First-principles data

formula; case; functional; remark; Ru 3d5/2 core-level binding energy (CLBE, Fermi-level reference, aligned to one measured peak) [eV]; Ru 3d5/2 relative binding energy (substrate line set to zero) [eV]
(2×2)-O/Ru(0001) (0.25 ML, hcp hollow); "surface Ru atom (bonded to 9 Ru, and to Cl of the adsorbate; 1.2 Å below the adsorbate-free surface's top heavy atom; one of 3 alike) beside reacted SiMeCl3 (split into CH3ClSi (on O and Ru) and 2 × Cl (on Ru)), adsorbate coverage of 0.99 per nm²"; RPBE ΔSCF on r2SCAN+rVV10 geometries; "its lab check passed, but had no case like this; other products may be lower"; 279.70; -0.29